| Compound | Case | Functional | Remark | Result |
|---|---|---|---|---|
| monoclinic (P21/c) Hf0.5Zr0.5O2 with La on 12.5% of the cation sites, Ce on 6.25% of the cation sites and compensating vacancies on 3.12% of the O sites | stress-free, one quasi-random Hf13Zr13La4Ce2O62 cell | DFT (LDA) | - | mean static permittivity (at fixed strain) 20.3; lowest principal static permittivity (at fixed strain) 17.8; middle principal static permittivity (at fixed strain) 20.7; highest principal static permittivity (at fixed strain) 22.5 |
| polar o-Hf$_{0.5}$Zr$_{0.5}$O$_2$ with 12.5% of the cations replaced by Sc and 3.12% of the O sites left vacant as compensation | fully relaxed, single Hf$_{14}$Zr$_{14}$Sc$_4$O$_{62}$ SQS | DFT (LDA) | the polar phase is strongly distorted | mean static permittivity (at fixed strain) 28.1; static permittivity along the long axis a (at fixed strain) 21.6; static permittivity along b (at fixed strain) 27.1; static permittivity along the polar axis c (at fixed strain) 35.7 |
| baddeleyite-type (P21/c) Hf$_{0.5}$Zr$_{0.5}$O$_2$ with La substituting 6.25% of the cations, dopant-compensating vacancies on 1.56% of the O sites and additional uncompensated vacancies on 3.12% of the O sites | fully relaxed, single Hf$_{15}$Zr$_{15}$La$_2$O$_{61}$ SQS | DFT-HSE06 | not checked against measurements | mean static permittivity (at fixed strain) 19.2; mean optical permittivity 4.77; lowest principal static permittivity (at fixed strain) 16.2; middle principal static permittivity (at fixed strain) 19.7; highest principal static permittivity (at fixed strain) 21.6 |
| Sc-P co-doped m-HfO$_2$ (P21/c), 9.38 cat% Sc and 9.38 cat% P | fully relaxed, single Hf$_{26}$Sc$_3$P$_3$O$_{64}$ SQS | DFT (LDA) | - | mean static permittivity (at fixed strain) 16.7; lowest principal static permittivity (at fixed strain) 14.7; middle principal static permittivity (at fixed strain) 16.1; highest principal static permittivity (at fixed strain) 19.3 |
| polar o-ZrO$_2$ with 3.12% of the cations replaced by Be and 1.56% of the O sites left vacant as compensation | (001) epitaxial film, +2% biaxial strain, alloy modeled by one Zr$_{31}$BeO$_{63}$ SQS | r2SCAN+rVV10 | not checked against measurements | mean static permittivity (at fixed strain) 29.9; static permittivity normal to the film (at fixed strain) 34.5; mean optical permittivity 4.95; static permittivity along the long axis a (at fixed strain) 23.5; static permittivity along b (at fixed strain) 31.9; static permittivity along the polar axis c (at fixed strain) 34.5 |
| perovskite SrTiO$_3$ with 4 Sr replaced by Y and 4 Ti by Al in a supercell of 8 formula units | single SQS cell clamped at its stress-free shape and volume, P1 space group, pseudocubic setting with a ≤ b ≤ c, one domain, T = 0 K | DFT (LDA) | the same calculation in r2SCAN+rVV10 missed its lab check; the cell is polar, so this may be a frozen ferroelectric's response; omits the quantum motion that keeps real SrTiO3 non-polar | mean static permittivity 39.6; static permittivity along a 42.3; static permittivity along b 37.5; static permittivity along c 39.0 |
| yttrium-doped ZrO$_2$, monoclinic P21/c polymorph, 6.25% cation-site substitution, 1.56% of O sites vacant as compensation | ε$_{xx}$ = ε$_{yy}$ = +2% referred to the polar phase's (001) plane, this phase's own lowest-energy orientation, one SQS realization, Zr$_{30}$Y$_2$O$_{63}$ | DFT-PBEsol | not checked against measurements | mean static permittivity (at fixed strain) 20.1; static permittivity normal to the film (at fixed strain, with its long axis in the film's plane and its twofold axis in the film's plane) 22.5; mean optical permittivity 5.18; lowest principal static permittivity (at fixed strain) 17.4; middle principal static permittivity (at fixed strain) 20.4; highest principal static permittivity (at fixed strain) 22.5 |
| Y-doped polar orthorhombic ZrO$_2$ (Pca2₁) with Y on 12.5% of cation sites, compensating vacancies on 3.12% of O sites, and the dopants filling adjacent cation planes normal to b in turn | σ = 0, Zr$_{28}$Y$_4$O$_{62}$ supercell | r2SCAN+rVV10 | the polar phase is strongly distorted | mean static permittivity (at fixed strain) 27.9; mean optical permittivity 4.87; static permittivity along the long axis a (at fixed strain) 22.3; static permittivity along b (at fixed strain) 27.3; static permittivity along the polar axis c (at fixed strain) 34.1 |